Simulation summary

Q: What does LAK give for Na6CTe (P-6m2) (remark: doubtful: it includes the strain energy of another functional's geometry)?
A: The heat of formation is 0.16 eV per atom.

Task: estimate the MACE-MPA-0 (machine-learned potential) result for MnZnTe2 (R3m) (remark: not the ground state).
Answer: heat of formation -0.32 eV per atom

Q: What does PBE give for CoFe3 (C2/m)?
A: The heat of formation is 0.13 eV per atom.

Q: What does PBEsol give for Cd2MnSiO6 (Fm-3m) (remark: not the ground state)?
A: The heat of formation is -1.60 eV per atom.

Q: What does vdW-DF-cx give for Y2Ni2BiSb (R3m) (remark: doubtful: it includes the strain energy of another functional's geometry)?
A: The heat of formation is -0.79 eV per atom.

Task: estimate the r²SCAN result for Al2AsSb (R3m) (remark: doubtful: it includes the strain energy of another functional's geometry).
Answer: heat of formation -0.40 eV per atom

Q: What does PET-OMat-S (machine-learned potential) give for LiBS2 (R3m)?
A: The heat of formation is -0.54 eV per atom.

Task: estimate the PBE result for BeCd2HgS4 (Pm).
Answer: heat of formation -0.55 eV per atom

Q: What does PBEsol give for Ti2NiAl3 (Pmm2)?
A: The heat of formation is -0.43 eV per atom.

Q: What does PBE+D3(BJ) give for In2Al3PAs4 (Cm)?
A: The heat of formation is -0.33 eV per atom.

Task: estimate the PBE result for AlInN2 (R-3m).
Answer: heat of formation -0.31 eV per atom

Task: estimate the PBE result for HfWO5 (I4mm).
Answer: heat of formation -2.58 eV per atom

Q: What does PBEsol give for PtCo3Si4 (R3)?
A: The heat of formation is -0.60 eV per atom.

Q: What does PBEsol give for Hg6SSe4Te (P3m1)?
A: The heat of formation is -0.17 eV per atom.

Q: What does LDA give for SiTiN2F2 (Cmmm) (remark: doubtful: it includes the strain energy of another functional's geometry)?
A: The heat of formation is -1.84 eV per atom.

Task: estimate the revPBE result for LuAlTa2O8 (P2).
Answer: heat of formation -2.91 eV per atom